[DFT (PBEsol)] tetragonal PdZnF4 (space group I-4, No. 82), substitutional Br impurity at the F site (Br_F), 1 in 16: calculated largest spacing between adjacent energy levels near the Fermi level = 1.516 eV, calculated energy of the lowest unoccupied state relative to the highest occupied state = 1.516 eV
[SOGGA] trigonal K4Hf5O12 (space group P-3m1, No. 164): calculated largest spacing between adjacent energy levels near the Fermi level = 3.226 eV, calculated energy of the lowest unoccupied state relative to the highest occupied state = 3.226 eV
[DFT (r2SCAN)] trigonal CoPbO6At (space group P312, No. 149), neutral O-site vacancy (V_O), 27-atom cell: calculated largest spacing between adjacent energy levels near the Fermi level = 0.627 eV, calculated energy of the lowest unoccupied state relative to the highest occupied state = 0.244 eV
[r2SCANh] BaPbTi2O6 (space group Amm2), neutral O vacancy (site 2 of 4), 30-atom cell: calculated largest spacing between adjacent energy levels near the Fermi level = 1.961 eV, calculated energy of the lowest unoccupied state relative to the highest occupied state = 0.952 eV
[r2SCAN+D3(BJ)] monoclinic Sn2PtS6 (space group C2/m, No. 12), substitutional P impurity at the S site (P_S) (next to 1 Pt and 2 Sn), 1 in 18: calculated largest spacing between adjacent energy levels near the Fermi level = 0.984 eV, calculated energy of the lowest unoccupied state relative to the highest occupied state = 0.000 eV
[hybrid DFT (HSE06)] wolframite-type scandium tantalate, substitutional Gd impurity at the Sc site (Gd_Sc), 1 in 4: calculated largest spacing between adjacent energy levels near the Fermi level = 5.759 eV, calculated energy of the lowest unoccupied state relative to the highest occupied state = 5.759 eV, M_tot per cell = 7 μ_B, maximum local spin moment = 6.837 μ_B
[HISS] orthorhombic MgVO3 (space group Cmcm, No. 63), substitutional Ni impurity at the Mg site (Ni_Mg), 1 in 6: calculated largest spacing between adjacent energy levels near the Fermi level = 5.077 eV, calculated energy of the lowest unoccupied state relative to the highest occupied state = 5.077 eV, M_tot per cell = 8 μ_B, maximum local spin moment = 1.751 μ_B
[DFT (PBEsol)] monoclinic Mg2ZnTe3 (space group Cc, No. 9), substitutional I impurity at the Te site (I_Te) (site 2 of 3), 16.7% I: calculated largest spacing between adjacent energy levels near the Fermi level = 1.363 eV, calculated energy of the lowest unoccupied state relative to the highest occupied state = 0.000 eV
[TASK] Ag3PSe4 (space group Pmn21), Si substituting for Se (site 1 of 3), 6.25% Si: calculated largest spacing between adjacent energy levels near the Fermi level = 0.665 eV, calculated energy of the lowest unoccupied state relative to the highest occupied state = 0.665 eV
[evGW@r2SCAN] Ba2CdH6 (space group I4/mmm), neutral Cd-on-Ba antisite, 36-atom cell: calculated largest spacing between adjacent energy levels near the Fermi level = 2.554 eV, calculated energy of the lowest unoccupied state relative to the highest occupied state = 2.554 eV
[hybrid DFT (HSE06)] cubic copper(I) tetracyanoborate (CuBC4N4) (space group P-43m, No. 215), substitutional Sn impurity at the B site (Sn_B), 1 in 4: calculated largest spacing between adjacent energy levels near the Fermi level = 3.674 eV, calculated energy of the lowest unoccupied state relative to the highest occupied state = 0.232 eV, M_tot per cell = 1 μ_B, maximum local spin moment = 0.139 μ_B
[hybrid DFT (HSE06)] MgTe (space group F-43m), Sn substituting for Mg, 1 in 27: calculated largest spacing between adjacent energy levels near the Fermi level = 1.832 eV, calculated energy of the lowest unoccupied state relative to the highest occupied state = 1.832 eV [observed: undoped MgTe (zincblende, F-43m): band gap 3.4 eV (direct, low temperature)]